DFT results

## Si at the C site near the SiO₂/polar 4H-SiC interfaces, model no. 3, 3.8 Å deep in 4H-SiC from interface 1, SiO₂ on the (0001) Si face, 4-fold Si-coordinated site
r²SCAN results
remark: one site in one model; the same calculation in HSE06 missed its lab check
transition level above valence band of 4H-SiC (+1/0): 0.04 eV